[r²SCAN] BaSrSn₂S₄ (P2/m): frequency of the lowest Γ-point optical mode (negative values denote imaginary frequencies) = -73.60 cm-1, mean electronic dielectric constant ε∞ = 7.377, directionally averaged long-wavelength refractive index = 2.716
[LDA] L10 NiFe (P4/mmm): frequency of the lowest Γ-point optical mode (negative values denote imaginary frequencies) = 213.6 cm-1
[PBEsol] NbZnIn2 (P4/mmm): frequency of the lowest Γ-point optical mode (negative values denote imaginary frequencies) = 110.9 cm-1, phonon-limited basal-plane resistivity at 300 K = 41.42 μΩ cm, c-axis ρe-ph at 300 K = 41.77 μΩ cm, electron-phonon interaction constant lambda = 0.971, conduction-electron mean free path at 300 K = 3.762 nm
[LDA] Ca₂SnGeSe₄ (P2/m): frequency of the lowest Γ-point optical mode (negative values denote imaginary frequencies) = 41.90 cm-1
[PBEsol] AlB₄N₅ (I4̄), (001) plane strained biaxially by +4.5%: frequency of the lowest Γ-point optical mode (negative values denote imaginary frequencies) = 423.9 cm-1, average κL at 300 K = 99.08 W/m·K, κL perpendicular to c at 300 K = 96.39 W/m·K, lattice thermal conductivity parallel to c (300 K) = 104.5 W/m·K, Tr(κL)/3 at 300 K with zero isotopic mass variance = 106.1 W/m·K
[PET-OMat-S+D3(BJ) (machine-learned potential)] ClF (chlorine monofluoride) (P2₁/c) (remark: doubtful: it relaxed to a cell whose proportions differ from the given one's by over 8%): frequency of the lowest Γ-point optical mode (negative values denote imaginary frequencies) = 40.25 cm-1
[r²SCAN] CuAgHgSnSe2Te2 (C2), +0.8% biaxial strain in the (010) plane: frequency of the lowest Γ-point optical mode (negative values denote imaginary frequencies) = 20.60 cm-1
[PBEsol] Hf₂TaNbC₄ (Cmmm): frequency of the lowest Γ-point optical mode (negative values denote imaginary frequencies) = 120.0 cm-1, electron-phonon interaction constant lambda = 0.588, conduction-electron mean free path at 300 K = 6.385 nm